First-principles data

bare GaAs(110), surface As atom (bonded to H and 3 Ga; 0.4 Å below the adsorbate-free surface's top heavy atom) beside reacted HBr (split into Br (on Ga) and H (on As)), coverage 0.74 per nm²
functional: HSE06 ΔSCF on r²SCAN+rVV10 geometries
remark: its lab check passed, but had no case like this; other products may be lower
As 3d5/2 binding energy shift relative to the substrate peak: 0.82 eV

clean Si-Co-Si trilayer-terminated CoSi₂(111), As atom (bonded to 3 H, and to Co of the surface) of intact adsorbed AsH3, adsorbed at a surface density of 0.91 × 10¹⁴ per cm²
functional: RPBE ΔSCF on r²SCAN+rVV10 geometries
remark: not checked against measurements
As 3d5/2 CLS relative to As coordinated to 3 H in an isolated AsH₃ molecule, with the pre-adsorption surface work function added: -1.33 eV

gaseous tris(dimethylamino)arsine (As(NMe2)3), As atom (bonded to 3 N), isolated gas-phase molecule
functional: RPBE ΔSCF on r²SCAN+rVV10 geometries
remark: its lab check passed, but lacked some of these elements
arsenic 3d5/2 core-electron binding energy shift (ΔCEBE) from As bonded to 3 H in gaseous AsH₃: -0.92 eV

Mo(110)-(2×1)-O (θ = 1/2, 3-fold hollow sites), As atom (bonded to 3 H, and to Mo of the surface) of intact adsorbed AsH3, adsorbed at a surface density of 0.89 × 10¹⁴ per cm²
functional: PBEsol ΔSCF on r²SCAN+rVV10 geometries
remark: not checked against measurements; at best metastable, as a reacted form is lower
As 3d5/2 CLS relative to As coordinated to 3 H in an isolated AsH₃ molecule, with the pre-adsorption surface work function added: -1.23 eV

clean In₀.₅Ga₀.₅As(110) surface, surface As atom (bonded to Ga and 2 In; level with the surface's top heavy atom; one of 3 alike)
functional: r²SCAN ΔSCF on r²SCAN+rVV10 geometries
remark: its lab check passed, but had no case like this; the alloy is an ordered stand-in
As 3d5/2 binding energy shift relative to the substrate peak: -0.18 eV
initial-state term of ΔEB(As 3d5/2) relative to the substrate line: -0.22 eV
final-state relaxation term in BE(As 3d5/2) − BE(substrate As 3d5/2): 0.04 eV